| crystal | case | functional | remark | stable defect charge state q from VBM to CBM of Si [e] |
|---|---|---|---|---|
| B occupying a lattice site of Si with additional H near the interface between a film of SiO$_2$ and its Si(001) substrate | 3.7 Å deep in Si, measured from interface 1 | HSE | one site in one model; shallow levels aren't counted | 0.00 |
| a Si dangling bond (backed by two Si and one O) with added OH near the interface of La-doped HfO2/SiO2 on Si(001) | 0.4 Å into the Si from interface 4, the lower (001) face of Si against SiO2 | r²SCAN | one site in one model; shallow levels aren't counted; a lower structure may be missing | 0.00 |
| Si dangling bond (backed by two N and one O) with P in place of the Si near the interface of Si4O5N2 on Si(001) | at a depth of 1.9 Å in amorphous Si$_4$O$_5$N$_2$ from interface 1 | HISS | one site in one model; shallow levels aren't counted | 0.00 |
| N dangling bond (backed by three Si) with added H near the interface of Si3N4 on Si(111) | at a depth of 5.1 Å in amorphous Si$_3$N$_4$ from interface 1 | HSE | one site in one model; shallow levels aren't counted; a lower structure may be missing | 0.00 |
| interstitial H near the HfO$_2$/Si(001) interface | 2.2 Å into the amorphous HfO2 from interface 1, the upper (001) face of Si against HfO2, bonded to 1 O at charge +1, bonded to 1 Hf + 1 Si at charge -1 | r²SCAN | one site in one model; shallow levels aren't counted | 1 |